Calculated properties

compound; symmetry; case; method; remark; result
beta-gallia; C2/m, #12; Be_Ga–C_O center, charge +3, on the Ga site with 6 O at 1.94 to 2.07 Å and the O site with 4 Ga at 1.87 to 2.07 Å, atom: C with 2 O at 1.30 Å and 1 Ga at 2.07 Å, part of the defect; HSE06 ΔSCF on r²SCAN geometries; such values missed their lab check; C 1s core-level binding energy shift relative to interstitial C in charge state +4 -3.19 eV
•Si≡(Ge,O,Si) dangling bond near the interface of the HfO2/SiO2/Si0.5Ge0.5(001) stack with the Si0.5Ge0.5 strained to Si; -; 0.4 Å into the Si0.5Ge0.5 from interface 4, the lower (001) face of Si0.5Ge0.5 against SiO2, total charge 0, reaction: Si• + H2O → Si-OH + H; LC-ωPBE + transition-state theory with a kT/h prefactor; "one path at one site in one model; the released atom ends up bonded, not free; not checked against measurements"; "log10 of the ZPE-corrected reverse rate constant in s⁻¹ at 125 °C -9.2; log10 of the ZPE-corrected reverse rate constant in s⁻¹ at 400 °C 0.1"
InAlP2 (P-4m2) with Si on 12.5% of the In sites (1.4×10²¹ cm⁻³); -; ordered alloy, periodic array of neutral dopants, at the undoped r2SCAN lattice, no spin-orbit coupling; HSE06 on r²SCAN geometries; "not checked against measurements; the sampled k-points may miss some valleys"; EF − EC (undoped host with the same number of electrons in jellium) 0.437 eV
bare α-Al2O3(0001); -; "surface Al atom (bonded to 3 O, and to Cl of the adsorbate; 0.5 Å above the adsorbate-free surface's top heavy atom) beside reacted WOCl4 (split into Cl2OW (on Al and O) and 2 × Cl (on Al)), coverage 0.73 per nm²"; PBEsol ΔSCF on r²SCAN+rVV10 geometries; "its lab check passed, but had no case like this; other products may be lower"; Al 2p3/2 CLS relative to the substrate component -0.57 eV
Si at the Σ7 (321)[-111] symmetric tilt grain boundary in bcc W; -; most stable interstitial site, one solute atom per 0.94 nm²; r2SCAN; this method missed its lab check; E_seg vs. substitutional solute in bulk W (E_seg < 0: segregation favored) -0.91 eV
clean MgO(100); -; "band of the rock of CH3 bonded to Si (the highest in wavenumber of 3 such; 2 modes per cell) at the reacting site after the step SiMe3(NMe2) → SiMe3* + NMe2*, lateral cell size 1.4 nm²"; r²SCAN+rVV10; the product may have lower forms; band composition (share of the assigned motion) 62 %
α-cristobalite SiO2(101) with 4.9 Q³ silanols/nm²; -; "C atom (bonded to 3 H and C; 1.4 Å above the adsorbate-free surface's top heavy atom) of intact adsorbed AlEt2Cl, surface coverage 0.61 nm⁻²"; r²SCAN+rVV10; -; "C–H bond length 1.09 Å; internuclear distance of the carbon-carbon bond 1.54 Å"
ZrSiO4; I41/amd; Al on Si's site next to a vacancy of O, charge 0, spin 1/2, about Cs symmetry, nucleus: Al with 3 O at 1.71 to 1.72 Å, part of the defect and with the most spin; HSE06; the isotropic part lacks core polarization; "a_iso(²⁷Al) 289 MHz; ²⁷Al anisotropic hyperfine constant b (A∥ = a + 2b) 25.1 MHz"
ordered Hf0.5Zr0.5O2; Pc, #7; C_O, O position, neighbour shell 2 Hf + 2 Zr averaging 2.19 Å, spin moment 1 μB at q = +5, 0 μB at q = +4; HISS + one-dimensional multiphonon theory with HSE06 coupling; "it has rearranged away from the named sites; one charge is never the lowest (negative U); an unsure charge correction; a lower structure may be missing; other routes probably dominate; such values missed their lab check badly, and real capture can be far faster"; σn (direct multiphonon, 300 K, q = +5) 1.7e-24 cm²
bare (11-20) face of AlN; -; "reaction GeH4(g) → GeH3* + H* (dissociative adsorption; GeH3 goes to the N atom and H to the Al atom) at two bonded surface atoms (bare Al and bare N), periodic cell with a 1.07 nm² cross section"; r²SCAN+rVV10; its k-points omit Γ, so the gap may be too wide; "vacuum-referenced highest occupied level of the unreacted slab -6.06 eV; lowest unoccupied energy level of the starting slab with respect to vacuum -2.03 eV"
amorphous InGaZnO4 quenched at 270 K/ps; -; "O atom (of a hydroxyl; neighbours Zn at 1.94 Å (which has 4 O), Zn at 2.03 Å (4 O), In at 2.49 Å (4 O); H at 0.979 Å; 0.98 Å from the defect) at interstitial H (charge -1; as a hydroxyl; nearest metals Zn at 2.3 Å, Zn at 2.4 Å, In at 3.0 Å, Ga at 3.0 Å and In at 3.0 Å)"; HSE06 ΔSCF on r²SCAN geometries; "a learned potential made the glass; metals trap two of the electrons, and in HSE06 such forms are almost never as stable as charge +1; without the cell's charged background, about 0.2 eV higher per unit of positive charge"; O 1s BE shift vs. mean O BE of the defect-free film 1.52 eV
Mg substituting for Hf near the a-HfO2/a-InGaZn4O7 interface; -; layer: amorphous HfO2, distance from interface 1: 0.7 Å, bonded atoms: 5 O; HSE06; "one site in one model; a metastable level; involves a charge at which the stack's own anions bond to each other; this method missed its lab check"; "trap energy ET − EV for the 0/-1 transition, with respect to the a-HfO2 valence band 1.61 eV; conduction band minimum of amorphous HfO2 minus the (0/-1) charge transition level 3.95 eV"
MoCl5* dissociation into MoCl4* and Cl* on Si-terminated Mo3Si(110) with 14.8 preadsorbed H atoms per nm²; -; simulation cell of 1.35 nm² in the surface plane; optB88-vdW//rev-vdW-DF2; "the same calculation in rev-vdW-DF2 missed its lab check on clean surfaces' barriers; the layer rearranges into a higher form than its reference, and a lower one may exist; a lower path, on which other bonds change too, may exist; any barrier to entering the layer is left out"; Ea,app (from the gas-phase reactant) -2.65 eV
the reaction Rh(CH2CHCH2)(CO)2* + O* → Rh(CH2CHCH)(CO)2* + OH* on Rh(100); -; -; harmonic transition-state theory on RPBE//rev-vdW-DF2; -; "log10(kf/s⁻¹) at 200 °C, per site at unit coverages 4.5; log10(kf/s⁻¹) at 300 °C, per site at unit coverages 5.9; log10(kf/s⁻¹) at 400 °C, per site at unit coverages 6.8; log10 of the reverse reaction rate per site in s⁻¹ at unit coverages and 300 °C 3.1"
Al(N(CH3)2)3(g) + Cl(g) → Al(CH3NCH2)(N(CH3)2)2(g) + HCl(g); -; -; ωB97X-D3(BJ); -; "change in entropy from reactants to products at 298 K and 1 bar 44.2 J/(mol K); zero-point energy correction to the reaction enthalpy -18.7 kJ mol⁻¹"
amorphous GaZnO_x (Ga/Zn = 1/1); -; O atom (bonded to 2 Ga and 1 Zn at 1.81 to 1.97 Å), sample 8, generated by quenching, no defect introduced; r2SCAN; "such values missed their lab check; a learned potential made the glass"; "¹⁷O C_Q 4.88 MHz; asymmetry parameter η of the electric field gradient tensor 0.68"
reaction Si(SiH3)(OH)2-SiH3 + F⁻ (Si-Si cleavage, aqueous, Si cluster model); -; 2 additional explicit water molecules, 1 M etchant, associative mechanism; r²SCAN-D4/SMD//B3LYP-D4; this method missed its lab check; "Gibbs free energy barrier at 25 °C (largest rise from the reactants or any preceding minimum) 35.0 kJ mol⁻¹; log₁₀(k_TST/s⁻¹) per bond (25 °C, [etchant] = 1 M) 6.7"
adsorbed H2 on a bare β-Si3N4 (0001) surface; -; coverage 0.67 per nm², reacted: split into H (on N) and H (on Si), 1 H-H bond opened; HSE06-D3//r²SCAN+rVV10; "not checked against measurements; the surface is metastable, as it has a lower form"; reactive adsorption energy relative to the gas-phase molecule (negative = exothermic) -2.33 eV
hydroxylated monoclinic HfO2(-111) surface (2.3 terminal OH/nm², 2.3 bridging OH/nm²); -; "surface Hf atom (bonded to 7 O; 1.6 Å below the adsorbate-free surface's top heavy atom) beside intact adsorbed GeCl4, surface coverage 0.76 nm⁻²"; r²SCAN on r²SCAN+rVV10 geometries; at best metastable, as a reacted form is lower; "Q_Bader of Hf (ground state) 2.69 e; Bader charge on core-ionised Hf, counting the hole's positive charge 2.83 e"
InP (space group F-43m) doped with 6.1×10²⁰ cm⁻³ Tl occupying 3.12% of the In sublattice; -; ordered doping with neutral centers, lattice parameters constrained to undoped r2SCAN+rVV10 values, excluding spin-orbit coupling; TASK on r²SCAN geometries; not checked against measurements; "calculated Eg (undoped host) 1.814 eV; energy separation of filled and empty bands in the doped crystal at the calculated k-points 1.704 eV"
amorphous In-Ga-Zn oxide (In:Ga:Zn = 3:2:1); -; "O atom (bonded to 3 In and 2 Zn; 3.43 Å from the defect) at interstitial H (charge +1; as a hydroxyl; nearest metals Ga at 2.4 Å, Zn at 2.7 Å, In at 2.7 Å, Ga at 2.8 Å and In at 3.2 Å)"; r2SCAN; "such values missed their lab check; a learned potential made the glass"; "¹⁷O C_Q -3.20 MHz; asymmetry parameter η of the electric field gradient tensor 0.19"
clean C54 TiSi2(001) surface; -; "C atom (in C3H8N; bonded to 3 H and C) of reacted Ti(NEtMe)4 (split into C9H24N3Ti (on Si and Ti) and C3H8N (on Ti)), surface coverage 0.64 nm⁻²"; r²SCAN+rVV10; "the thin slab distorts; the surface is metastable, as it has a lower form; other products may be lower"; "C–H bond length 1.09 Å; internuclear distance of the carbon-carbon bond 1.53 Å; height h above the top non-H atom of the adsorbate-free slab 3.4 Å"
amorphous In-Ga-Zn oxide (In:Ga:Zn = 2:3:1); -; "O atom (bonded to 2 In, 1 Ga and 1 Zn; 3.36 Å from the defect) at interstitial H (charge -1; as H on metal; nearest metals In at 1.8 Å, Ga at 1.9 Å, In at 2.5 Å, Zn at 2.6 Å and In at 3.2 Å)"; HSE06 on r²SCAN geometries; "such values missed their lab check; a learned potential made the glass; usually not the lowest form at this charge"; ¹⁷O C_Q -3.40 MHz
monoclinic zirconium oxide; -; Pd_Zr, charge +2, spin 1, about C1 symmetry, nucleus: O with 1 Pd at 2.10 Å and 3 Zr at 2.20 to 2.53 Å, 3.13 Å from the atom with the most spin; r²SCAN on HSE06 geometries; a lower, rearranged state exists; "CQ(¹⁷O) -5.30 MHz; spin density integrated over the atom's Voronoi cell 0.064 electrons"
H at an interstitial site in amorphous In-W oxide (In:W = 14:1 at. ratio); -; -; HSE06; "a learned potential made the glass; not checked against measurements; leaves out levels buried in the valence band; some of its traps are shallow in r2SCAN, and may ionise in a larger cell"; spread (standard deviation) across sites of the occupied Kohn–Sham defect state for a hydroxyl next to two trapped electrons, charge state -1 0.35 eV
the reaction cyclo[CCH2CH2CHCCHCH2CH]* → cyclo[CCHCH2CHCCHCH2CH]* + H* on Pt(111); -; -; harmonic transition-state theory on optB88-vdW//rev-vdW-DF2; the same calculation in rev-vdW-DF2 missed its lab check on barriers; "log10 of the forward rate constant in s⁻¹ at 200 °C 4.7; log10 of the forward rate constant in s⁻¹ at 300 °C 6.2; log10 of the forward rate constant in s⁻¹ at 400 °C 7.3; log10 of the reverse reaction rate per site in s⁻¹ at unit coverages and 300 °C 5.3"
O dangling bond (backed by two Hf) with F in place of the O near the interface of amorphous HfO2 on monolayer MoS2; -; at a depth of 1.2 Å in amorphous HfO2 from interface 2; HISS; "one site in one model; shallow levels aren't counted"; most stable charge state from VBM to CBM of ML MoS2 0.00 e
moly disilicide (MoSi2); P6222, #180; (0001) slab, C40-structured slab, 19.7 Å thick, geometry optimized in a 1×1 cell, split between planes separated by 2.19 Å, both faces ending in molybdenum and silicon, molybdenum atom 2.27 Å inward from the outermost atom; r2SCAN; treated as a metal, though r2SCAN gives it a small gap; "out-of-plane displacement Δz from the bulk site (positive outward) -0.04 Å; displacement parallel to the surface from the ideal bulk site 0.00 Å; QTAIM atomic charge 0.18 e; closest Mo-Si contact 2.533 Å"
free-standing HfO2 slab (parent phase: polar orthorhombic Pca21, orientation: (010), cation layers: 6); -; polar axis c, bare 2×1 supercell (53 Å²), 2 Gd_Hf and 1 V_O in the middle layers; one-shot HSE06 on r²SCAN+rVV10 orbitals and geometries; "not checked against measurements; includes the doped film's leaving its phase"; energy to dissolve cubic bixbyite Gd2O3 in the host and precipitate monoclinic HfO2 -0.382 eV per Gd
the first transition state in the aqueous cleavage of the Si-Si bond of Si(OH)3-Si(GeH3)3 (a cluster model of SiGe) by F⁻; -; "3 further explicit waters, etchant at 1 mol/L, associative path; at this point: Si-F forms"; ωB97M-V/SMD//B3LYP-D4; -; "WBI(Si–Si_leaving) 0.84; intrinsic atomic orbital (IAO) charge on the Si center 1.59 e; q_IAO(leaving Si) -0.12 e; WBI(Si–F, forming) 0.23"
gaseous carbon monoxide (CO); -; C atom (bonded to O), in the isolated-molecule limit; CCSD(T) with a fixed core hole on r²SCAN+rVV10 geometries; -; ΔBE(C 1s) vs. gas-phase CH4 (reference C bonded to 4 H) 5.43 eV
SiO2 on the polar faces of GaN; -; "Ga atom (bonded to 3 N at 1.85 to 1.87 Å; 0.0 Å from the defect's centre; 1.1 Å into the GaN from the interface at the Ga face (0001) of GaN) at a Ga dangling bond (backed by three N) (charge +1; 1.1 Å into the GaN from the interface at the Ga face (0001) of GaN) in a stack"; HSE06 ΔSCF; "atoms' shifts narrowly missed their lab check; one small model of the interface"; ΔEB(Ga 2p) relative to the same atom in the defect-free system 1.96 eV